Compound	Symmetry	Functional	Electron effective mass [m₀]
Tl2FeBrF4	#123	r2SCAN	48.73
SrAg2GeS4	I222	r2SCAN+rVV10	0.27
zinc-blende MnS	-	r2SCAN+rVV10	1.12
KMn2AsSe	#107	r2SCAN+rVV10	1.41